amorphous InGaZnO4 of low density (5.53 g/cm³), O atom (neighbours Ga at 1.82 Å (which has 4 O), Zn at 1.98 Å (5 O), In at 2.14 Å (4 O); 2.4 Å from the defect) at an O vacancy (charge 0; the missing O was bonded to 1 In and 2 Ga; nearest metals Ga at 1.6 Å, In at 1.7 Å, Ga at 2.5 Å, Zn at 3.0 Å and Ga at 3.5 Å); LAK on r²SCAN geometries (remark: such values missed their lab check; a learned potential made the glass); ¹⁷O NMR quadrupolar coupling parameter C_Q 4.88 MHz; asymmetry parameter η of the electric field gradient tensor 0.37